We ran HSE06 on r2SCAN geometries on an In atom (bonded to 5 O; 3.56 Å from the defect) at an O vacancy (charge +2; the missing O was bonded to 3 In and 1 Ga; nearest metals In at 2.4 Å, In at 2.4 Å, In at 2.7 Å, Ga at 3.0 Å and Ga at 3.5 Å) in amorphous In-Ga mixed oxide with a molar In-to-Ga ratio of 3:1 (remark: such values missed their lab check, which had only other elements; a learned potential made the glass; includes a lasting rearrangement of the glass) and found that its quadrupole coupling C_Q of ¹¹⁵In is -333 MHz.

When a C atom (bonded to H, O and 2 C) of intact adsorbed AlMe2(OiPr) on clean Rh(111) (adsorbed at a surface density of 1.01 × 10¹⁴ per cm²) is calculated with PBEsol ΔSCF on r2SCAN+rVV10 geometries (remark: its lab check passed, but had no case like this; partly dissociated, with a bond stretched by over 18%; at best metastable, as a reacted form is lower), the core-level C 1s binding energy (from the Fermi level, calibrated to one measured line) is 285.87 eV.

When Si-site Sb in 3C-SiC (charge state +1) is calculated with r2SCAN + T-matrix (remark: not checked against measurements; the defect's scattering is probably a little low; a weak resonance can come from the cell's size), the resonant phonon-scattering frequency is 4.9 THz.

We ran LAK on r2SCAN geometries on an O atom (bonded to 3 Ga at 1.85 to 1.88 Å) in am-Ga2O3 (defect-free quenched configuration #3) (remark: such values missed their lab check; a learned potential made the glass) and found that its quadrupole coupling C_Q of ¹⁷O is 5.46 MHz.

We ran r2SCAN on Sn on Ga's site in wurtzite GaN (P63mc) (charge +1) (remark: such values missed their lab check, which had only other elements) and found that its initial-state Ga 2p binding-energy shift from the perfect crystal (mean over 10 atoms 3.2 Å from the defect's centre) is 0.45 eV.

We ran r2SCAN on 3C-SiC (F-43m) with Te on 3.12% of the C sites (1.5×10²¹ cm⁻³) (periodic array of neutral dopants, at the undoped r2SCAN lattice) (remark: not checked against measurements) and found that its mean linear lattice strain if the cell were freed is 1.034 %, its linear lattice strain per dopant density is 6.84 Å³ and its computed change in the band gap from the dopants' lattice strain alone is 0.020 eV.

We ran rev-vdW-DF2//r2SCAN+rVV10 on the reaction HF(g) → HF(surface, split or whole) on initially clean, siloxane-capped alpha-quartz SiO2(0001) after adsorption of 1.4 × 10¹⁴ HF molecules/cm² (1.44 nm^2 surface supercell) (remark: not checked against measurements; a rebuilt layer, which a real surface needn't reach) and found that its mean reaction energy (from zero up to this coverage) is -1.32 eV and its mean reaction energy (from 0.7 per nm² up to this coverage) is -1.30 eV.

When the gas-phase reaction Al(CH3)3 + cyclo[OSiH2OSiH2OSiH2OSiH2] → Al(OSiH2OSiH2OSiH2OSiH2CH3)(CH3)2 (second reactant: a molecular model of a siloxane ring of four Si; surface modeled: silica) is calculated with PBE0-D3(BJ)//ωB97X-D3(BJ) (remark: not checked against measurements), the activation enthalpy at 298 K (from separated reactants, singlet path) is 12.9 kJ/mol.

We ran HSE06 ΔSCF on r2SCAN geometries on a vacancy of O in cubic Y2O3 (Ia-3) (charge 0, atom: Y with 5 O at 2.22 to 2.35 Å, 2.3 Å from the defect) (remark: such values missed their lab check, which had only other elements) and found that its core-level Y 3d binding-energy shift (relative to the same site in the perfect crystal) is -0.65 eV and its core-level Y 3d binding-energy shift (relative to the mean over Y's sites in the perfect crystal) is -0.67 eV.

When the gas-phase dissociative ionization e⁻ + NbEtF4 → NbEtF3⁺ + F + 2 e⁻ is calculated with PBE0-D3(BJ)//ωB97X-D3(BJ) (remark: not checked against measurements), the thermochemical threshold energy at 0 K is 12.52 eV.

We ran HSE06 on interstitial oxygen in amorphous InGaZnO4 quenched at 270 K/ps (at a site where it rests at charge 0 as a peroxide ion, with O bonded to Ga at 1.90 Å, Ga at 2.04 Å, and O bonded to In at 2.31 Å, Zn at 2.31 Å, In at 2.63 Å) (remark: a learned potential made the glass; not checked against measurements, and a related check on crystals missed; the RPA puts such levels lower in energy; one site in one model) and found that its transition level below conduction band (0/-2) is 0.93 eV.

We ran r2SCAN with semicore states on a Zn atom (bonded to 5 O at 1.95 to 2.20 Å) in amorphous In-Zn mixed oxide with a molar In-to-Zn ratio of 1:3 (defect-free quenched configuration #3) (remark: such values missed their lab check; a learned potential made the glass) and found that its quadrupole coupling C_Q of ⁶⁷Zn is -17.6 MHz.

We ran r2SCAN + Boltzmann transport with a constant mean free path on the rubidium copper selenide RbCu4Se3 (No. 123) (at the r2SCAN equilibrium geometry) (remark: this method missed its lab check; so anisotropic that a polycrystal's value can lie far from the mean) and found that its ordinary weak-field Hall coefficient at 295 K (negative if electron-like) (field along a) is 13.9 ×10⁻¹⁰ m³/C, its ordinary weak-field Hall coefficient at 295 K (negative if electron-like) (field along c) is 7.29 ×10⁻¹⁰ m³/C and its ordinary weak-field Hall coefficient at 295 K (negative if electron-like) (averaged over directions) is 11.7 ×10⁻¹⁰ m³/C.

We ran r2SCAN-D4/SMD//B3LYP-D4 on the reaction in water of the HF2⁻ anion with the silicon nitride model compound Si(OH)3-NHSiH3 to break the Si–N bond (1 M etchant, 3 more waters treated explicitly, associative channel) (remark: this method missed its lab check; the change with temperature is unreliable; ωB97M-V's Si-N barriers are far below those from measured etch rates) and found that its log10 of the Eyring rate per bond in s⁻¹ (80 °C, 1 mol/L of etchant) is 5.3.

When In-P bond oxidation in an aqueous medium with HO2⁻ as the oxidant (InP represented by an In(OH)2(H2O)-PH2 cluster) (reactants plus 3 explicit H2O, etchant conc. 1 M, multistep oxidative route) is calculated with ωB97M-V/SMD//B3LYP-D4 (remark: this method missed its lab check; the change with temperature is unreliable; B3LYP-D4 and ωB97M-V disagree, so the saddle may be misplaced; probably too high, as this functional overestimates saddles with a long O-O bond; the metal has fewer neighbors than in many solids, so may react far more easily than its film; the metal may hold too few waters; ωB97M-V's barriers on metals are below measured ones), the Gibbs energy barrier at 80 °C (largest rise from the reactants or any minimum reached first) is 113.2 kJ/mol and the log10 of the Eyring rate per bond in s⁻¹ (80 °C, 1 mol/L of etchant) is -3.9.

We ran r2SCAN+rVV10 with PBEsol's Born charges and ε∞ on BaSnO3 perovskite (+1% biaxially strained (001) film, P4/mmm structure, pseudo-cubic axes a ≤ b, single-domain fixed-strain response at 0 K) (remark: not checked against measurements) and found that its mean static permittivity is 19.4, its static permittivity normal to the film is 17.7, its static permittivity along a is 20.3, its static permittivity along b is 20.3 and its static permittivity along c is 17.7.

When the reaction SiOC(CH3)(CHC(CH3)(O))* → acac* + Si* on Ru(10-11) (acac: acetylacetonate) is calculated with r2SCAN+rVV10//rev-vdW-DF2 (remark: not checked against measurements), the reaction energy (each species adsorbed separately) is -0.61 eV.

When Mo/W(100) (single adatom) is calculated with PBEsol (remark: the same calculation in r2SCAN+rVV10 missed its lab check on barriers), the hopping diffusion barrier in the easiest direction is 1.863 eV, the hopping diffusion barrier in the second easiest direction is 2.452 eV and the barrier for exchange with a surface atom is 2.071 eV.

We ran PBE0-D3(BJ)//ωB97X-D3(BJ) on the gas-phase ion-pair formation e⁻ + AlH(nPr) → AlH⁻ + nPr⁺ (rearranged) + e⁻ (remark: not checked against measurements) and found that its thermochemical threshold energy at 0 K is 8.71 eV.

When Co on Hf's site in HfZrO4 (Pc) (an ordered alloy, in its lowest form at each charge) is calculated with HSE06 (remark: the supercell may bias an open shell's anisotropy; not checked against measurements), the change in formation energy at a hydrostatic volume change of -1.5% (charge -2, Fermi level at the valence band top) is 56 meV, the change in formation energy at a hydrostatic volume change of +1.5% (charge -2, Fermi level at the valence band top) is -54 meV, the change in formation energy at -2% biaxial strain in the (001) plane (charge -2, Fermi level at the valence band top) is 1 meV, the change in formation energy at +2% biaxial strain in the (001) plane (charge -2, Fermi level at the valence band top) is -69 meV, the change in formation energy at -1% strain under uniaxial stress along [100] (charge -2, Fermi level at the valence band top) is -37 meV and the change in formation energy at +1% strain under uniaxial stress along [100] (charge -2, Fermi level at the valence band top) is 27 meV.

We ran PBEsol (partly with r2SCAN force constants) + T-matrix and Boltzmann transport on As on Zn's site in wurtzite ZnO (P63mc) (charge +1, no free-carrier scattering, 1e20 defects/cm³) (remark: the same calculation in r2SCAN missed its lab check on dopants that give free carriers; the defect's scattering is probably a little low; the longest shear waves are probably too slow; rough, as an atom is too loosely held to be harmonic; rough, as it relaxed to another structure than r2SCAN's; that move may be an artifact of one k-point) and found that its mean phonon-defect scattering rate from the force-constant change alone (0.5 THz) is 8.2 ns⁻¹ and its mean phonon-defect scattering rate from the force-constant change alone (1 THz) is 230 ns⁻¹.

We ran ωB97M-V/SMD//B3LYP-D4 on the aqueous cleavage of the Si-Ge bond of SiH3-GeH3 (a cluster model of SiGe) by F⁻ (3 further explicit waters, etchant at 1 mol/L, associative path) (remark: this method missed its lab check) and found that its electronic energy of the reactant complex relative to the separated reactants is -19.0 kJ/mol, its electronic energy of the first transition state relative to the separated reactants (Si-F forms) is -6.1 kJ/mol, its electronic energy of the first intermediate relative to the separated reactants (adduct) is -14.1 kJ/mol, its electronic energy of the second intermediate relative to the separated reactants (with the bond broken and a new group on the center) is 6.8 kJ/mol, its electronic energy of the third intermediate relative to the separated reactants (with the bond broken and a new group on the center) is -5.8 kJ/mol and its electronic energy of the fourth transition state relative to the separated reactants (H transfer) is 21.7 kJ/mol.

We ran HSE06 on amorphous indium zinc oxide (In:Zn = 1:5 in atomic ratio) with interstitial oxygen (at a site where it rests at charge 0 as a peroxide ion, with O bonded to Zn at 2.05 Å, In at 2.39 Å, and O bonded to Zn at 2.03 Å, Zn at 2.22 Å, Fermi level at the conduction band minimum, against ½O2) (remark: a learned potential made the glass; not checked against measurements, and a related check on crystals missed; one site in one model) and found that its formation energy (charge 0) is 0.43 eV and its formation energy (charge -2) is -0.37 eV.

When bis(cyclopentadienyl)ruthenium adsorbed on hydroxylated monoclinic ZrO2(-111) with 4.5 bridging OH nm⁻² (A = 1.33 nm², P = 10 Pa) is calculated with transition-state theory on rev-vdW-DF2//r2SCAN+rVV10 (remark: not checked against measurements), the log10 of the equilibrium fractional coverage by the intact molecule, ignoring reactions (250 °C) is -6.8.